Crystal & Space group & System & Functional & Remark & Substitution energy [eV] \\
\hline
tetragonal Zr3GeO8 & I-42m & Li at the Ge position (Li_Ge), 1 of 4 replaced & PET-OMat-S (machine-learned potential) & - & 5.98 \\
trigonal ScPtGa & P31m & Cd at the Ga position (Cd_Ga), 1 of 9 replaced & DFT (r2SCAN) & - & 0.92 \\
LaScNi4 & F-43m & Zr substituting for Sc, 1 in 4 & vdW-DF2 & doubtful: it includes the strain energy of another functional's geometry & 0.77 \\
tetragonal Pt4GaSn & P4/mmm & Zn at the Ga position (Zn_Ga), 1 of 4 replaced & DFT (r2SCAN) & - & 0.92 \\
tetragonal V8W & I4/mmm & Nb at the vanadium position (Nb_V) (14-fold site), 1 of 24 replaced & hybrid DFT (HSE06) & - & 0.17 \\
orthorhombic Ba2In5Ga3 & C222 & Cd at the In position (Cd_In) (site 2 of 4), 1 of 15 replaced & vdW-DF2 & doubtful: it includes the strain energy of another functional's geometry & -0.10 \\
orthorhombic La2IrIn8 & Cmmm & Zr at the La position (Zr_La), 1 of 6 replaced & DFT (r2SCAN) & - & 1.36 \\
orthorhombic AgAlSTe & I2_12_12_1 & Se at the Te position (Se_Te), 1 of 8 replaced & SCAN & doubtful: it includes the strain energy of another functional's geometry & -0.73 \\
rhombohedral Pd3CuSe6 & R3 & C at the Se position (C_Se) (site 1 of 2), 1 of 24 replaced & DFT-PBEsol & - & 3.93 \\
rhombohedral CaNiO3 & R-3c & Na at the Ca position (Na_Ca), 1 of 8 replaced & r2SCAN+rVV10+SOC & - & 5.29 \\
monoclinic PtPd2Ni5Ge8 & Pm & Li at the Pd position (Li_Pd) (next to 6 Ge, 2 Ni and 2 Pt), 1 of 4 replaced & DFT-PBEsol & - & 0.59 \\
trigonal W3MoS2Se4Te2 & P3m1 & As at the Se position (As_Se) (site 3 of 4), 1 of 12 replaced & MACE-MPA-0 (machine-learned potential) & doubtful: it includes the strain energy of another functional's geometry & 1.34 \\
ScGe2 & C2/c & Zr substituting for Sc, 1 in 10 & hybrid DFT (HSE06) & - & -0.34 \\
trigonal Sc3ZnAl3Ge2 & P31m & Sn at the Ge position (Sn_Ge), 1 of 6 replaced & PET-OMat-S (machine-learned potential) & - & 0.68 \\
A15 Mo3Si & Pm-3n & Ca at the Mo position (Ca_Mo), 1 of 24 replaced & hybrid DFT (HSE06) & - & 3.34 \\
Fr4TlF5 & I4 & O substituting for F (5-fold site), 1 in 15 & r2SCAN+rVV10 & - & 3.78 \\
MgZr4N5 & I4/m & H substituting for N (next to 2 Mg and 4 Zr), 1 in 15 & DFT (r2SCAN) & - & 3.78 \\
trigonal MgCd7S8 & P3m1 & Ag at the Cd position (Ag_Cd) (site 2 of 3), 1 of 14 replaced & MACE-MPA-0 (machine-learned potential) & - & 1.43 \\
monoclinic Sn4S4Se3Te & Cm & In at the Sn position (In_Sn) (site 3 of 3), 1 of 8 replaced & PET-OMat-S+D3(BJ) (machine-learned potential) & - & 0.16 \\
MgGa & Cmcm & Pb substituting for Mg, 1 in 12 & DFT (r2SCAN) & - & 0.96 \\
rhombohedral Sb & - & substitutional Li (Li_Sb), 1 of 32 replaced & DFT (r2SCAN) & - & -0.15 \\
orthorhombic Ca2PtPd3Ga4 & C222 & Zn at the Ga position (Zn_Ga) (site 2 of 3), 1 of 12 replaced & PET-OMat-S (machine-learned potential) & - & 0.24 \\
triclinic Ga2AlB3As6 & P1 & Te at the As position (Te_As) (site 5 of 6), 1 of 24 replaced & DFT (LDA) & doubtful: it includes the strain energy of another functional's geometry & 1.40 \\
tetragonal BaPt2Zn4 & P4_2/mnm & Ir at the Pt position (Ir_Pt), 1 of 8 replaced & DFT-PBEsol & - & 1.15 \\